At the r2SCAN+rVV10+SOC level, Re<sub>2</sub>Mo<sub>2</sub>S<sub>5</sub>TeSe<sub>2</sub> (No. 6) (remark: doubtful: it includes the strain energy of another functional's geometry) shows a ΔE<sub>mix</sub> vs. Pm Mo<sub>2</sub>Re<sub>2</sub>S<sub>5</sub>Te<sub>3</sub> and Pm Mo<sub>2</sub>Re<sub>2</sub>S<sub>5</sub>Se<sub>3</sub> of 11.76 meV per atom.